Simulation summary

## ordered AlAs0.5P0.5 (P-4m2, tetragonal)
r²SCAN+rVV10 results
lattice thermal conductivity along a at 300 K by the Boltzmann equation in r2SCAN: 69.11 W/(m K)
lattice thermal conductivity along b at 300 K by the Boltzmann equation in r2SCAN: 69.11 W/(m K)
lattice thermal conductivity along c at 300 K by the Boltzmann equation in r2SCAN: 54.48 W/(m K)
free path beyond which half of the heat is carried at 300 K by the Boltzmann equation in r2SCAN: 443.8 nm
mean lattice thermal conductivity with one isotope of each element at 300 K by the Boltzmann equation in r2SCAN: 64.23 W/(m K)
share of the heat-carrying phonons' scattering that is by four-phonon collisions at 300 K by the Boltzmann equation in r2SCAN: 8.0 %

## lithium zinc thiophosphate (I-4, tetragonal)
r²SCAN+rVV10 results
lattice thermal conductivity along a at 300 K by the Boltzmann equation in r2SCAN: 4.38 W/(m K)
lattice thermal conductivity along b at 300 K by the Boltzmann equation in r2SCAN: 4.38 W/(m K)
lattice thermal conductivity along c at 300 K by the Boltzmann equation in r2SCAN: 5.74 W/(m K)
free path beyond which half of the heat is carried at 300 K by the Boltzmann equation in r2SCAN: 49.2 nm
mean lattice thermal conductivity with one isotope of each element at 300 K by the Boltzmann equation in r2SCAN: 4.89 W/(m K)
share of the heat-carrying phonons' scattering that is by four-phonon collisions at 300 K by the Boltzmann equation in r2SCAN: 13.0 %

## In4GeSe4 (Pa-3, cubic)
r2SCAN results
lattice thermal conductivity along a at 300 K by the Boltzmann equation in r2SCAN: 2.85 W/(m K)
lattice thermal conductivity along b at 300 K by the Boltzmann equation in r2SCAN: 2.85 W/(m K)
lattice thermal conductivity along c at 300 K by the Boltzmann equation in r2SCAN: 2.85 W/(m K)
free path beyond which half of the heat is carried at 300 K by the Boltzmann equation in r2SCAN: 159.9 nm
mean lattice thermal conductivity with one isotope of each element at 300 K by the Boltzmann equation in r2SCAN: 2.87 W/(m K)
share of the heat-carrying phonons' scattering that is by four-phonon collisions at 300 K by the Boltzmann equation in r2SCAN: 6.4 %

## ordered ZnTe0.25Se0.75 (R3m, rhombohedral)
r2SCAN results
lattice thermal conductivity along a at 300 K by the Boltzmann equation in r2SCAN: 12.35 W/(m K)
lattice thermal conductivity along b at 300 K by the Boltzmann equation in r2SCAN: 12.35 W/(m K)
lattice thermal conductivity along c at 300 K by the Boltzmann equation in r2SCAN: 9.80 W/(m K)
free path beyond which half of the heat is carried at 300 K by the Boltzmann equation in r2SCAN: 108.3 nm
mean lattice thermal conductivity with one isotope of each element at 300 K by the Boltzmann equation in r2SCAN: 12.04 W/(m K)
share of the heat-carrying phonons' scattering that is by four-phonon collisions at 300 K by the Boltzmann equation in r2SCAN: 16.2 %

## AlAg2BS4 (I-4, tetragonal)
r2SCAN results
lattice thermal conductivity along a at 300 K by the Boltzmann equation in r2SCAN: 1.28 W/(m K)
lattice thermal conductivity along b at 300 K by the Boltzmann equation in r2SCAN: 1.28 W/(m K)
lattice thermal conductivity along c at 300 K by the Boltzmann equation in r2SCAN: 1.16 W/(m K)
free path beyond which half of the heat is carried at 300 K by the Boltzmann equation in r2SCAN: 5.2 nm
mean lattice thermal conductivity with one isotope of each element at 300 K by the Boltzmann equation in r2SCAN: 1.25 W/(m K)
share of the heat-carrying phonons' scattering that is by four-phonon collisions at 300 K by the Boltzmann equation in r2SCAN: 28.4 %

## chalcopyrite CdGeP2 (I-42d)
r2SCAN results
lattice thermal conductivity along a at 300 K by the Boltzmann equation in r2SCAN: 14.07 W/(m K)
lattice thermal conductivity along b at 300 K by the Boltzmann equation in r2SCAN: 14.07 W/(m K)
lattice thermal conductivity along c at 300 K by the Boltzmann equation in r2SCAN: 14.02 W/(m K)
free path beyond which half of the heat is carried at 300 K by the Boltzmann equation in r2SCAN: 341.4 nm
mean lattice thermal conductivity with one isotope of each element at 300 K by the Boltzmann equation in r2SCAN: 14.55 W/(m K)
share of the heat-carrying phonons' scattering that is by four-phonon collisions at 300 K by the Boltzmann equation in r2SCAN: 11.3 %
experiment: thermal conductivity 11 W/(m K) (chalcopyrite, 300 K), thermal conductivity 11 W/(m K) (298 K)

## ZnLiAsO4 (Imma, orthorhombic)
r2SCAN results
lattice thermal conductivity along a at 300 K by the Boltzmann equation in r2SCAN: 6.94 W/(m K)
lattice thermal conductivity along b at 300 K by the Boltzmann equation in r2SCAN: 10.23 W/(m K)
lattice thermal conductivity along c at 300 K by the Boltzmann equation in r2SCAN: 6.95 W/(m K)
free path beyond which half of the heat is carried at 300 K by the Boltzmann equation in r2SCAN: 37.1 nm
mean lattice thermal conductivity with one isotope of each element at 300 K by the Boltzmann equation in r2SCAN: 8.16 W/(m K)
share of the heat-carrying phonons' scattering that is by four-phonon collisions at 300 K by the Boltzmann equation in r2SCAN: 5.8 %

## chalcopyrite BeGeP2
r²SCAN+rVV10 results
lattice thermal conductivity along a at 300 K by the Boltzmann equation in r2SCAN: 65.93 W/(m K)
lattice thermal conductivity along b at 300 K by the Boltzmann equation in r2SCAN: 65.93 W/(m K)
lattice thermal conductivity along c at 300 K by the Boltzmann equation in r2SCAN: 68.85 W/(m K)
free path beyond which half of the heat is carried at 300 K by the Boltzmann equation in r2SCAN: 514.0 nm
mean lattice thermal conductivity with one isotope of each element at 300 K by the Boltzmann equation in r2SCAN: 80.20 W/(m K)
share of the heat-carrying phonons' scattering that is by four-phonon collisions at 300 K by the Boltzmann equation in r2SCAN: 5.4 %

## tetragonal lithium metaborate
r2SCAN results
lattice thermal conductivity along a at 300 K by the Boltzmann equation in r2SCAN: 34.68 W/(m K)
lattice thermal conductivity along b at 300 K by the Boltzmann equation in r2SCAN: 34.68 W/(m K)
lattice thermal conductivity along c at 300 K by the Boltzmann equation in r2SCAN: 37.86 W/(m K)
free path beyond which half of the heat is carried at 300 K by the Boltzmann equation in r2SCAN: 71.5 nm
mean lattice thermal conductivity with one isotope of each element at 300 K by the Boltzmann equation in r2SCAN: 36.95 W/(m K)
share of the heat-carrying phonons' scattering that is by four-phonon collisions at 300 K by the Boltzmann equation in r2SCAN: 3.7 %

## chalcopyrite AgGaSe2 (I-42d)
r2SCAN results
lattice thermal conductivity along a at 300 K by the Boltzmann equation in r2SCAN: 0.83 W/(m K)
lattice thermal conductivity along b at 300 K by the Boltzmann equation in r2SCAN: 0.83 W/(m K)
lattice thermal conductivity along c at 300 K by the Boltzmann equation in r2SCAN: 0.74 W/(m K)
free path beyond which half of the heat is carried at 300 K by the Boltzmann equation in r2SCAN: 7.4 nm
mean lattice thermal conductivity with one isotope of each element at 300 K by the Boltzmann equation in r2SCAN: 0.81 W/(m K)
share of the heat-carrying phonons' scattering that is by four-phonon collisions at 300 K by the Boltzmann equation in r2SCAN: 36.1 %
experiment: thermal conductivity 1.1 W/(m K) (single crystal, in the basal plane), thermal conductivity 1 W/(m K) (single crystal, along c)

## TiHf2O6 (P4_2/mnm, tetragonal)
r2SCAN results
lattice thermal conductivity along a at 300 K by the Boltzmann equation in r2SCAN: 7.02 W/(m K)
lattice thermal conductivity along b at 300 K by the Boltzmann equation in r2SCAN: 7.02 W/(m K)
lattice thermal conductivity along c at 300 K by the Boltzmann equation in r2SCAN: 8.26 W/(m K)
free path beyond which half of the heat is carried at 300 K by the Boltzmann equation in r2SCAN: 19.7 nm
mean lattice thermal conductivity with one isotope of each element at 300 K by the Boltzmann equation in r2SCAN: 7.48 W/(m K)
share of the heat-carrying phonons' scattering that is by four-phonon collisions at 300 K by the Boltzmann equation in r2SCAN: 11.4 %

## SnCdAsP (I2_12_12_1, orthorhombic)
r2SCAN results
lattice thermal conductivity along a at 300 K by the Boltzmann equation in r2SCAN: 11.09 W/(m K)
lattice thermal conductivity along b at 300 K by the Boltzmann equation in r2SCAN: 11.60 W/(m K)
lattice thermal conductivity along c at 300 K by the Boltzmann equation in r2SCAN: 11.34 W/(m K)
free path beyond which half of the heat is carried at 300 K by the Boltzmann equation in r2SCAN: 341.8 nm
mean lattice thermal conductivity with one isotope of each element at 300 K by the Boltzmann equation in r2SCAN: 11.57 W/(m K)
share of the heat-carrying phonons' scattering that is by four-phonon collisions at 300 K by the Boltzmann equation in r2SCAN: 18.2 %

## OsSb4 (C2/m)
r2SCAN results
lattice thermal conductivity along a at 300 K by the Boltzmann equation in r2SCAN: 15.05 W/(m K)
lattice thermal conductivity along b at 300 K by the Boltzmann equation in r2SCAN: 19.05 W/(m K)
lattice thermal conductivity along c at 300 K by the Boltzmann equation in r2SCAN: 12.37 W/(m K)
free path beyond which half of the heat is carried at 300 K by the Boltzmann equation in r2SCAN: 94.8 nm
mean lattice thermal conductivity with one isotope of each element at 300 K by the Boltzmann equation in r2SCAN: 15.89 W/(m K)
share of the heat-carrying phonons' scattering that is by four-phonon collisions at 300 K by the Boltzmann equation in r2SCAN: 4.2 %

## BaGaBO3F2 (P-62c, hexagonal)
r2SCAN results
lattice thermal conductivity along a at 300 K by the Boltzmann equation in r2SCAN: 2.56 W/(m K)
lattice thermal conductivity along b at 300 K by the Boltzmann equation in r2SCAN: 2.56 W/(m K)
lattice thermal conductivity along c at 300 K by the Boltzmann equation in r2SCAN: 2.54 W/(m K)
free path beyond which half of the heat is carried at 300 K by the Boltzmann equation in r2SCAN: 18.0 nm
mean lattice thermal conductivity with one isotope of each element at 300 K by the Boltzmann equation in r2SCAN: 2.59 W/(m K)
share of the heat-carrying phonons' scattering that is by four-phonon collisions at 300 K by the Boltzmann equation in r2SCAN: 8.9 %

## CuSe3Br (Pmna, orthorhombic)
r²SCAN+rVV10 results
lattice thermal conductivity along a at 300 K by the Boltzmann equation in r2SCAN: 1.10 W/(m K)
lattice thermal conductivity along b at 300 K by the Boltzmann equation in r2SCAN: 0.64 W/(m K)
lattice thermal conductivity along c at 300 K by the Boltzmann equation in r2SCAN: 1.38 W/(m K)
free path beyond which half of the heat is carried at 300 K by the Boltzmann equation in r2SCAN: 21.6 nm
mean lattice thermal conductivity with one isotope of each element at 300 K by the Boltzmann equation in r2SCAN: 1.05 W/(m K)
share of the heat-carrying phonons' scattering that is by four-phonon collisions at 300 K by the Boltzmann equation in r2SCAN: 10.0 %

## magnesium telluride (F-43m, cubic)
r2SCAN results
lattice thermal conductivity along a at 300 K by the Boltzmann equation in r2SCAN: 18.13 W/(m K)
lattice thermal conductivity along b at 300 K by the Boltzmann equation in r2SCAN: 18.13 W/(m K)
lattice thermal conductivity along c at 300 K by the Boltzmann equation in r2SCAN: 18.13 W/(m K)
free path beyond which half of the heat is carried at 300 K by the Boltzmann equation in r2SCAN: 122.3 nm
mean lattice thermal conductivity with one isotope of each element at 300 K by the Boltzmann equation in r2SCAN: 19.22 W/(m K)
share of the heat-carrying phonons' scattering that is by four-phonon collisions at 300 K by the Boltzmann equation in r2SCAN: 18.8 %